Simulation summary

We ran PBE+D3(BJ) on the zinc-blende carborundum(110) surface (7.7 Å slab, dangling bonds saturated with H) and found that its ionization potential is 5.11 eV.
We ran HSE06@PBE on the (010) surface of Si3Ge2Sn (Imm2) (4.0 Å film, hydrogen-capped) and found that its ionization potential is 5.13 eV.
When the Al₄PAsSb₂(010) surface (Cm, No. 8) (thickness t = 8.3 Å) is calculated with HSE06 hybrid DFT, the ionization potential is 5.54 eV.
We ran r²SCAN+rVV10 on a two-dimensional (2D) nanosheet of MoSSe (C2/m, No. 12) (2-layer stack) and found that its ionization potential is 5.42 eV.
In the lab, SnO2 (P42/mnm) shows an ionisation energy of 7.9 eV. We ran PBE+rVV10L on a sheet of SnO2 (P-3m1) (3 layers) and found that its ionization potential is 8.27 eV.
We ran HSEsol on the (112̄0) face of indium aluminum oxide (InAlO₃) (R3m, No. 160) (thickness t = 9.8 Å) and found that its ionization potential is 6.73 eV.
When the (11-20) surface of ScInN2 (R-3m) (8.1 Å film) is calculated with DFT (PBEsol), the ionization potential is 3.97 eV.
We ran DFT (PBEsol) on a two-dimensional (2D) nanosheet of BiSbTe₃ (R3m, No. 160) (1-layer-thick film) and found that its ionization potential is 5.11 eV.